{"formula": "tetragonal GaCu2AgS4", "sg": "I-42m", "xc": "HSE", "D(E) averaged from about 0.4 eV below to about 0.4 eV above E_F [states/eV per atom]": 0.509}
{"formula": "trigonal CuCo3", "sg": "P3m1", "case": "point defect Zn_Cu (site 3 of 3), doped with 11.1% zinc", "xc": "r²SCAN", "D(E) averaged from about 0.4 eV below to about 0.4 eV above E_F [states/eV per atom]": 0.683, "spin polarisation near the Fermi level [%]": -60.47, "net spin magnetization integrated over the cell [μB]": 46.95, "largest atomic spin magnetic moment [μB]": 1.826}
{"formula": "monoclinic MoTi4HfN6", "sg": "C2/m", "xc": "GGA-PBEsol", "D(E) averaged from about 0.4 eV below to about 0.4 eV above E_F [states/eV per atom]": 0.399}
{"formula": "tetragonal SnPd4Ba2Sb3", "sg": "P-4m2", "case": "point defect V_Sb× (5-fold site), 30-atom host supercell", "xc": "GGA-PBEsol", "D(E) averaged from about 0.4 eV below to about 0.4 eV above E_F [states/eV per atom]": 0.471}